1. SBr (Aea2), at 4 GPa: rVV10 lowest zone-center optical phonon frequency (negative if imaginary) 45.56 cm^-1
2. BaPdZn2 (R-3m), +2.4% biaxial strain in the (0001) plane: hybrid DFT (HSE06) lowest zone-center optical phonon frequency (negative if imaginary) 46.69 cm^-1
3. O5 Ta2 (No. 12), (100) biaxial strain, ε = +1%: DFT (PBEsol) lowest zone-center optical phonon frequency (negative if imaginary) 102.7 cm^-1, ε$_{∞}$ (isotropic average) 3.727, directionally averaged long-wavelength refractive index 1.931; vs lab value: unstrained O5 Ta2 (phase not stated): electronic permittivity 4.8, refractive index 2.28 (at 400 nm)
4. Co1 Ge1 W1 (No. 186): SevenNet-l3i5 (machine-learned potential) lowest zone-center optical phonon frequency (negative if imaginary) 88.75 cm^-1
5. Ga2 Mn1 Ni3 (No. 164), +1.5% equibiaxial strain in (0001), other strain components zero: DFT (r2SCAN) lowest zone-center optical phonon frequency (negative if imaginary) 80.01 cm^-1
6. Ga2 N5 Y3 (No. 160): MACE-MPA-0 (machine-learned potential) lowest zone-center optical phonon frequency (negative if imaginary) 31.80 cm^-1
7. Ba1 Ca1 Pt1 Sr2 (No. 123): MACE-MPA-0 (machine-learned potential) lowest zone-center optical phonon frequency (negative if imaginary) 32.53 cm^-1
8. Cr1 Mo1 N1 (No. 129): DFT (r2SCAN) lowest zone-center optical phonon frequency (negative if imaginary) 124.0 cm^-1
9. ordered Ba$_{2}$Si$_{0.5}$Ge$_{0.5}$O$_{2}$Se$_{2}$ (No. 6): DFT (r2SCAN) lowest zone-center optical phonon frequency (negative if imaginary) 45.24 cm^-1, ε$_{∞}$ (isotropic average) 4.365, directionally averaged long-wavelength refractive index 2.089
10. In1 Pd3 (No. 221), uniaxially strained by +1.6% along [110]: WC lowest zone-center optical phonon frequency (negative if imaginary) 115.4 cm^-1
11. PbZn3Se2Te2 (Pm): PET-OMat-S (machine-learned potential) lowest zone-center optical phonon frequency (negative if imaginary) 27.49 cm^-1
12. HfFeIrIn (F-43m): DFT (PBEsol) lowest zone-center optical phonon frequency (negative if imaginary) 160.0 cm^-1
13. Bi1 Cs2 La1 Se4 (No. 10): DFT (PBEsol) lowest zone-center optical phonon frequency (negative if imaginary) 37.26 cm^-1, ε$_{∞}$ (isotropic average) 6.956, directionally averaged long-wavelength refractive index 2.638
14. ordered Ba$_{0.5}$Sr$_{0.5}$SeO$_{3}$ (No. 148), uniaxially strained by +1.5% along [1-100]: DFT (r2SCAN) lowest zone-center optical phonon frequency (negative if imaginary) 73.94 cm^-1, ε$_{∞}$ (isotropic average) 3.022, directionally averaged long-wavelength refractive index 1.738
15. Sc2PC (R-3m): hybrid DFT (HSE06) lowest zone-center optical phonon frequency (negative if imaginary) 212.3 cm^-1
16. Bi1 Cd1 Sb1 Sr2 (No. 36): DFT (r2SCAN) lowest zone-center optical phonon frequency (negative if imaginary) 44.51 cm^-1
17. In4 P4 S1 Zn1 (No. 160): DFT (PBEsol) lowest zone-center optical phonon frequency (negative if imaginary) 37.51 cm^-1
18. Mo4GeSn3 (P-6m2): DFT (PBEsol) lowest zone-center optical phonon frequency (negative if imaginary) 72.92 cm^-1
19. HfTiRuPtSb2 (Cc), +2.4% uniaxial strain along [010], other dimensions held: DFT (r2SCAN) lowest zone-center optical phonon frequency (negative if imaginary) 89.84 cm^-1
20. Cu4 Ga1 Sc1 (No. 216): hybrid DFT (HSE06) lowest zone-center optical phonon frequency (negative if imaginary) 82.81 cm^-1
21. Pd1 Rb2 S2 (No. 71), uniaxially strained by +0.5% along [100]: DFT (r2SCAN) lowest zone-center optical phonon frequency (negative if imaginary) 58.36 cm^-1, ε$_{∞}$ (isotropic average) 5.114, directionally averaged long-wavelength refractive index 2.261
22. rhombohedral graphite (C) (R-3m), +2% uniaxial strain along [11-20], other dimensions held: rVV10 lowest zone-center optical phonon frequency (negative if imaginary) 859.2 cm^-1
23. Cl4 Fr2 Pb1 (No. 139): DFT (r2SCAN) lowest zone-center optical phonon frequency (negative if imaginary) 20.53 cm^-1
24. B1 In2 P3 (No. 119): PET-MAD-S 1.6 (machine-learned potential) lowest zone-center optical phonon frequency (negative if imaginary) 60.61 cm^-1